Relaxed structures from a DFT study of N2 adsorbed on Si/Ti-terminated Ti5Si3(0001)

They can include metastable forms and reference structures, such as a clean host or a free molecule. Learned potentials proposed many of the starting structures, and made any amorphous part.

A slab (N2Si36Ti54, net moment 0.7 μB), relaxed in rev-vdW-DF2 with the first 48 atoms held:
92
Lattice="12.894 0 0 -6.447 11.1665 0 0 0 25" pbc="T T F"
Si 6.447 0.807 6
Si 2.525 1.458 6
Si 10.369 1.458 6
Ti 0 1.858 6
Ti 4.838 2.793 6
Ti 8.056 2.793 6
Si 0 4.529 6
Si 3.922 5.18 6
Si 8.972 5.18 6
Ti 6.447 5.58 6
Ti -1.609 6.515 6
Ti 1.609 6.515 6
Si 6.447 8.251 6
Si -2.525 8.902 6
Si 2.525 8.902 6
Ti 0 9.303 6
Ti -4.838 10.237 6
Ti 4.838 10.237 6
Ti 4.298 0 7.276
Ti 8.596 0 7.276
Ti -2.149 3.722 7.276
Ti 2.149 3.722 7.276
Ti -4.298 7.444 7.276
Ti 4.298 7.444 7.276
Ti 1.609 0.929 8.552
Ti 11.285 0.929 8.552
Ti 6.447 1.864 8.552
Si 3.922 2.264 8.552
Si 8.972 2.264 8.552
Si 0 2.915 8.552
Ti 4.838 4.651 8.552
Ti 8.056 4.651 8.552
Ti 0 5.586 8.552
Si -2.525 5.987 8.552
Si 2.525 5.987 8.552
Si 6.447 6.637 8.552
Ti -1.609 8.373 8.552
Ti 1.609 8.373 8.552
Ti 6.447 9.308 8.552
Si -3.922 9.709 8.552
Si 3.922 9.709 8.552
Si 0 10.36 8.552
Ti 4.298 0 9.829
Ti 8.596 0 9.829
Ti -2.149 3.722 9.829
Ti 2.149 3.722 9.829
Ti -4.298 7.444 9.829
Ti 4.298 7.444 9.829
Ti 4.854 2.814 11.01
Ti 8.039 2.814 11.011
Si 6.447 0.787 11.122
Si 2.57 1.486 11.142
Si 10.323 1.487 11.141
Ti 0 1.835 11.089
Si 0 4.518 11.057
Si 3.882 5.201 11.107
Si 9.011 5.2 11.106
Ti 6.447 5.524 11.07
Ti -1.578 6.544 11.076
Ti 1.576 6.543 11.075
Si 6.447 8.209 11.118
Si -2.552 8.918 11.082
Si 2.551 8.918 11.082
Ti 0 9.276 11.088
Ti -4.862 10.263 11.079
Ti 4.862 10.263 11.081
Ti -2.079 3.771 12.536
Ti 2.078 3.77 12.536
Ti -4.281 7.454 12.536
Ti 4.282 7.457 12.536
Ti -2.123 11.109 12.543
Ti 2.124 11.109 12.544
Ti 1.565 0.904 13.483
Ti 11.329 0.905 13.483
Ti 6.446 2.111 13.517
Si 3.829 2.22 13.476
Si 9.066 2.22 13.476
Ti 4.871 4.639 13.518
Ti 8.024 4.64 13.518
Ti 0.001 5.578 13.455
Ti -1.629 8.394 13.472
Ti 1.63 8.393 13.472
Ti 6.447 9.329 13.466
Si 6.447 6.625 13.59
Si 0 2.872 13.742
Si -2.487 6.021 13.681
Si 2.489 6.02 13.678
Si -3.958 9.726 13.696
Si 3.958 9.727 13.699
Si 0 10.323 13.72
N 6.448 3.716 14.528
N 6.448 5.027 14.857

A slab (N2Si36Ti54, net moment 1.6 μB), relaxed in rev-vdW-DF2 with the first 48 atoms held:
92
Lattice="12.894 0 0 -6.447 11.1665 0 0 0 25" pbc="T T F"
Si 6.447 0.807 6
Si 2.525 1.458 6
Si 10.369 1.458 6
Ti 0 1.858 6
Ti 4.838 2.793 6
Ti 8.056 2.793 6
Si 0 4.529 6
Si 3.922 5.18 6
Si 8.972 5.18 6
Ti 6.447 5.58 6
Ti -1.609 6.515 6
Ti 1.609 6.515 6
Si 6.447 8.251 6
Si -2.525 8.902 6
Si 2.525 8.902 6
Ti 0 9.303 6
Ti -4.838 10.237 6
Ti 4.838 10.237 6
Ti 4.298 0 7.276
Ti 8.596 0 7.276
Ti -2.149 3.722 7.276
Ti 2.149 3.722 7.276
Ti -4.298 7.444 7.276
Ti 4.298 7.444 7.276
Ti 1.609 0.929 8.552
Ti 11.285 0.929 8.552
Ti 6.447 1.864 8.552
Si 3.922 2.264 8.552
Si 8.972 2.264 8.552
Si 0 2.915 8.552
Ti 4.838 4.651 8.552
Ti 8.056 4.651 8.552
Ti 0 5.586 8.552
Si -2.525 5.987 8.552
Si 2.525 5.987 8.552
Si 6.447 6.637 8.552
Ti -1.609 8.373 8.552
Ti 1.609 8.373 8.552
Ti 6.447 9.308 8.552
Si -3.922 9.709 8.552
Si 3.922 9.709 8.552
Si 0 10.36 8.552
Ti 4.298 0 9.829
Ti 8.596 0 9.829
Ti -2.149 3.722 9.829
Ti 2.149 3.722 9.829
Ti -4.298 7.444 9.829
Ti 4.298 7.444 9.829
Si 6.447 0.77 11.092
Si 2.554 1.475 11.095
Si 10.333 1.479 11.104
Ti -0.001 1.827 11.083
Ti 4.865 2.809 11.077
Ti 8.024 2.807 11.068
Si 0.002 4.497 11.09
Si 3.89 5.198 11.092
Si 8.999 5.196 11.115
Ti 6.443 5.545 11.068
Ti -1.579 6.533 11.082
Ti 1.582 6.532 11.08
Si 6.447 8.209 11.104
Si -2.552 8.92 11.09
Si 2.554 8.919 11.088
Ti 0.001 9.27 11.08
Ti -4.865 10.252 11.083
Ti 4.866 10.254 11.083
Ti 4.3 0.001 12.539
Ti -2.135 3.738 12.537
Ti 2.15 3.724 12.539
Ti -4.277 7.448 12.537
Ti 4.288 7.45 12.539
Ti 2.149 11.155 12.539
Ti 1.63 0.941 13.474
Ti 11.278 0.936 13.472
Ti 6.455 1.865 13.46
Ti 4.842 4.658 13.46
Ti 0.006 5.564 13.472
Ti -1.625 8.39 13.472
Ti 1.628 8.384 13.468
Ti 6.449 9.299 13.471
Si 8.961 2.275 13.628
Ti 8.076 4.663 13.563
Si 6.451 6.622 13.629
Si 3.958 2.285 13.664
Si 0.004 2.876 13.679
Si -2.476 6.015 13.685
Si 2.495 6.006 13.673
Si -3.954 9.732 13.678
Si 3.96 9.731 13.682
Si 0.001 10.324 13.673
N 8.054 4.65 15.7
N 8.089 4.67 16.815
